First-principles data

P in Cmce, ε_biax = +1% in the (010) plane, all other strains zero by PBE+D3(BJ) -> avg. NN distance rNN 2.242 Å, minimum first-shell coordination distance d_min of P 2.242 Å, d_max from P to its first coordination shell 2.252 Å
NiFe3Li4O8 in R-3m, -1.2% biaxial strain parallel to (0001) by DFT (PBEsol) (remark: doubtful) -> net spin moment 0.31 Bohr magnetons per atom
Cs2HfMgBr6 in P-3m1 by DFT (PBEsol) -> formation energy per atom -1.53 eV atom⁻¹
Na6S5O in P31m, -1% biaxial strain parallel to (0001) by HSE06@PBE -> computed minimum vertical band gap 2.521 eV
MnNi3 in Pm-3m, +0.8% biaxial strain in the (110) plane by DFT-LDA -> net spin moment 0.99 Bohr magnetons per atom [experiment: unstrained MnNi3 (Cu3Au type (L1_2), Pm-3m): saturation moment per atom = 1.02 μB]
NbRuSr2O6 in P4/mmm by MACE-MPA-0 (machine-learned potential) -> B0 153 GPa
HfTa2 in Fd-3m, on the lattice of HfV2 by r2SCAN meta-GGA -> DOS at the Fermi level 1.545 states/eV per atom
Nb2TaC3 in P-3m1, -1.6% biaxial strain parallel to (0001) by DFT (PBE) -> unit cell dimension a 3.114 Å, cell parameter along the c axis 7.848 Å, density ρ 10.15 g cm⁻³, avg. NN distance rNN 2.218 Å, minimum first-shell coordination distance d_min of Nb 2.219 Å, d_max from Nb to its first coordination shell 2.234 Å